Calculated properties

Task: estimate the r2SCAN result for TlW2O6 in Cmmm.
Answer: elastic shear modulus 42 GPa and Young's modulus 111 GPa

Task: estimate the r2SCAN+rVV10 result for TaNCl2 in C2/m.
Answer: elastic shear modulus 10 GPa and Young's modulus 25 GPa

Q: What does RPBE give for Ni2Sn in P63/mmc?
A: The RPBE-calculated oxygen adsorption energy ΔE_O* is 0.70 eV and the RPBE Ead(CO) is -1.47 eV.

Q: What does r2SCANh give for MoNb2Ba2KO9 in P-3m1?
A: The calculated bandgap is 1.1 eV.